Calculated properties

We ran TM on CuZn6 (Fm-3m) and found that its atomic volume is 14.4 Å³/atom. When TaMo<sub>3</sub>N<sub>4</sub> (P-3m1, No. 164) is calculated with optB88-vdW, the ΔE<sub>f</sub> is -0.92 eV per atom. When CdMg<sub>3</sub>S<sub>2</sub>Te<sub>2</sub> (Pm, No. 6) (-0.75% (001) biaxial strain) is calculated with r2SCAN, the atomic volume is 28.2 Å³/atom. When BiSO<sub>3</sub>F (P2<sub>1</sub>/m, No. 11) is calculated with PBEsol, the average ε<sub>∞</sub> is 3.649 and the long-wavelength index of refraction (isotropic average) is 1.910.